DFT results

monoclinic LiCuO2 (P2_1/c)
functional: r²SCAN+U
volume: 9.1 Å³ per atom